{"compound": "hydrogen loss from adsorbed N₂H₄ (N₂H₄* → NH₂NH* + H*) on the Rh(111) slab carrying 1.9 preadsorbed C5H4Me groups per nm²", "system": "supercell area of 1.57 nm²", "method": "harmonic transition-state theory on RPBE//rev-vdW-DF2", "remark": "any barrier to entering the layer is left out", "log10 of the reaction probability per collision from the gas (300 °C, if the layer doesn't block it)": -9.8}
{"compound": "reaction HI* → H* + I* on Ru(0001) precovered with 1.9 (Cp) per nm²", "system": "supercell area of 1.59 nm²", "method": "harmonic transition-state theory on rev-vdW-DF2", "remark": "this method missed its lab check on clean surfaces' barriers; any barrier to entering the layer is left out", "log10 of the reaction probability per collision from the gas (300 °C, if the layer doesn't block it)": 0.0}
{"compound": "reaction chd* → cyclo[CH2CHCHCHCHCH]* + H* on Ir(111) precovered with 1.9 hfac per nm²", "system": "1.61 nm² cell, chd: 1,3-cyclohexadiene, hfac: hexafluoroacetylacetonate", "method": "harmonic transition-state theory on rev-vdW-DF2", "remark": "this method missed its lab check on clean surfaces' barriers; any barrier to entering the layer is left out; may be too fast, as any rise to the separated fragments isn't counted", "log10 of the reaction probability per collision from the gas (300 °C, if the layer doesn't block it)": 0.0}
{"compound": "reaction chd* → cyclo[CH2CHCHCHCHCH]* + H* on Mo(110) precovered with 2.3 (EtCp) per nm²", "system": "1.75 nm² cell, chd: 1,3-cyclohexadiene", "method": "harmonic transition-state theory on r²SCAN+rVV10//rev-vdW-DF2", "remark": "the same calculation in rev-vdW-DF2 missed its lab check on clean surfaces' barriers; any barrier to entering the layer is left out; may be too fast, as any rise to the separated fragments isn't counted", "log10 of the reaction probability per collision from the gas (300 °C, if the layer doesn't block it)": 0.0}